{"formula": "Hf-Ti-Zn compound HfTi2Zn3", "sg": "P4/mmm", "xc": "PET-OMat-S (machine-learned potential)", "stiffness matrix element C44 [GPa]": 87.37, "Poisson's ratio (Voigt–Reuss–Hill average)": 0.311}
{"formula": "Pb3CdSe4 (lead cadmium selenide)", "sg": "C2/m", "case": "-0.75% biaxial strain in the (010) plane", "xc": "r²SCAN", "remark": "doubtful", "average high-frequency dielectric constant": 14.87, "orientationally averaged refractive index in the long-wavelength limit": 3.856}
{"formula": "AuLa2LiO2Se2", "sg": "P-4m2", "xc": "LDA", "B0 [GPa]": 82}
{"formula": "Al2In4PSb5", "sg": "P3m1", "case": "+1.5% biaxial strain in the (0001) plane", "xc": "PET-OMat-S (machine-learned potential)", "lowest optical phonon frequency at Γ (imaginary shown as negative) [cm^-1]": 22.40}
{"formula": "Ag2ZnSiS4", "sg": "Pc", "case": "+3% biaxial strain in the (010) plane", "xc": "r²SCAN", "E_strain [meV atom⁻¹]": 10.90, "mean in-plane stress σ∥ (positive = tensile) [GPa]": 2.752}
{"formula": "ordered Ta1.5Nb0.5W", "sg": "P4/mmm", "xc": "GGA-PBEsol", "remark": "without LO-TO splitting", "top zone-centre optical mode [cm^-1]": 211}
{"formula": "LiO", "sg": "P-6m2", "case": "+1.5% shear strain between [0001] and [11-20]", "xc": "LDA", "E_strain [meV atom⁻¹]": 0.104, "shear stress σs [GPa]": 0.275}
{"formula": "Zn3HgW2O8", "sg": "P1", "case": "+2.4% uniaxial strain along [001]", "xc": "r²SCAN", "static dielectric constant κ": 18.3}
{"formula": "ZrTa2Si2 (zirconium tantalum silicide)", "sg": "P4/mbm", "xc": "r²SCAN", "phonon-limited basal-plane resistivity at 300 K [μΩ·cm]": 27.59, "phonon-induced electrical resistivity in the c direction at 300 K [μΩ·cm]": 18.66, "electron-phonon coupling constant λ": 0.198, "conduction-electron mean free path at 300 K [nm]": 13.00}
{"formula": "CuAgPS4", "sg": "I-4", "case": "-3% biaxial strain in the (001) plane", "xc": "GGA-PBEsol", "lowest optical phonon frequency at Γ (imaginary shown as negative) [cm^-1]": 56.68}
{"formula": "α-nickel(II) sulfide", "sg": "P6_3/mmc", "xc": "HSE", "lowest optical phonon frequency at Γ (imaginary shown as negative) [cm^-1]": 91.40}
{"formula": "Zn-Cu compound Zn4Cu", "sg": "I4/mmm", "case": "on the lattice of Pt4Cu", "xc": "r2SCAN+SOC", "calculated band-gap energy [eV]": 0.00}
{"formula": "TiSi3C4", "sg": "Pmm2", "case": "-0.5% biaxial strain in the (001) plane", "xc": "r2SCAN+D3(BJ)-ATM", "E_strain [meV atom⁻¹]": 0.620, "mean in-plane stress σ∥ (positive = tensile) [GPa]": -1.821}
{"formula": "IrInO4 (iridium indium oxide)", "sg": "P2_1/c", "xc": "GGA-PBEsol", "remark": "without LO-TO splitting", "top zone-centre optical mode [cm^-1]": 706}
{"formula": "trigonal cesium bismuth bromide", "case": "+1.5% biaxial strain in the (0001) plane", "xc": "r²SCAN", "E_strain [meV atom⁻¹]": 1.119, "mean in-plane stress σ∥ (positive = tensile) [GPa]": 0.288}
{"formula": "MgHgTe2", "sg": "P3m1", "case": "at 3 GPa", "xc": "HSEsol", "calculated Eg^dir [eV]": 1.110}